crystal  system  method  remark  ¹⁷O NMR quadrupolar coupling parameter C_Q [MHz]
a-InGaZnO4 (cooling rate 270 K/ps)  O atom (bonded to 1 In, 1 Ga and 1 Zn; 3.44 Å from the defect) at an O vacancy (charge +2; the missing O was bonded to 1 In, 2 Ga and 1 Zn; nearest metals Ga at 2.1 Å, In at 2.2 Å, Ga at 2.3 Å, Zn at 2.4 Å and Ga at 3.6 Å)  LAK on r2SCAN geometries  such values missed their lab check; a learned potential made the glass  4.61